Calculated properties

## ordered Ba0.5Ca0.5Pd2Bi2 (space group I4/mmm, no. 139)
DFT-LDA results
calculated band gap: 0.0 eV